DFT results

crystal; symmetry; case; functional; result
ordered Mg0.5Cd0.5P4; C222_1; -; r2SCAN+rVV10; "ρ_calc 3.21 g/cc; energy relative to the most stable decomposition products 4 meV/atom; cohesive energy per atom 3.43 eV per atom"
Ag2CdGa12Te20; R3; temperature: 300; r2SCAN+rVV10; "lattice thermal conductivity along the most conductive direction at 300 K (BTE, r2SCAN) 0.82 W/m-K; isotopically pure average lattice thermal conductivity at 300 K (r2SCAN, BTE) 0.76 W/m-K; relative weight of four-phonon processes in the scattering of heat-conducting phonons at 300 K (r2SCAN Boltzmann transport) 10.4 %; thermal-conductivity-weighted median phonon mean free path at 300 K from r2SCAN BTE calculations 78.5 nm; κL along a at 300 K (BTE, r2SCAN) 0.72 W/m-K; BTE-calculated b-direction phonon thermal conductivity κph at 300 K in r2SCAN 0.72 W/m-K"